Computed values

At the r2SCAN+rVV10 level, CaC$_{2}$O$_{2}$N$_{2}$ (No. 161) shows a density ρ of 2.73 g cm⁻³, a formation energy with respect to competing phases of -5 meV atom⁻¹ and a cohesive energy E$_{c}$ of 6.10 eV per atom.
According to PBEsol against the same mixture relaxed again, Zr$_{8}$SnSi$_{7}$ (No. 2) (compare: mixture) has a PBEsol energy relative to the mixture of competing phases of 51 meV atom⁻¹.
At the r²SCAN level, the (100) surface of EuH (Fm-3m) shows a γ$_{surf}$ of 0.5 J/m2.
As measured, Y2O3 (C) has a formation enthalpy of -1905.3 kJ/mol, or -3.9494 eV/atom (298 K). According to HSE, monoclinic Y$_{2}$O$_{3}$ (No. 12) has a heat of formation of -3.7 eV per atom.
At the r²SCAN level, the (01$\bar{1}$5) LaIr$_{3}$ surface (No. 166) shows a γ$_{surf}$ of 1.9 J/m2.
According to r²SCAN, the (210) cubic BaMoO$_{3}$ surface has a γ$_{surf}$ of 1.5 J/m2.
According to r2SCAN+rVV10, the (101) chalcopyrite ZnGeAs$_{2}$ surface has a γ$_{surf}$ of 0.9 J/m2.
According to r2SCAN+U, Li2BaMnV2O8 (P-3) has a bulk modulus B$_{0}$ of 84 GPa.
According to r2SCAN+rVV10, the (100) surface of BaHoAgS3 (C2/m) (remark: 4f levels left out) has a VBM depth below vacuum of 4.8 eV.
According to r2SCAN, averaged at 300 K, over all directions, LiHgPS4 (I-4) has a mean hole effective mass m$_{h}$* of 1.18 m_0.
According to HSE, LiNbO3-type FeScO3 (R3c) has a computed minimum direct band gap of 4.11 eV, a density ρ of 4.57 g cm⁻³ and a formation energy with respect to competing phases of 31 meV atom⁻¹.
According to HSE, CaGa2O4 (P21/c) has a computed minimum direct band gap of 4.87 eV, a density ρ of 4.32 g cm⁻³ and a formation energy with respect to competing phases of 3 meV atom⁻¹.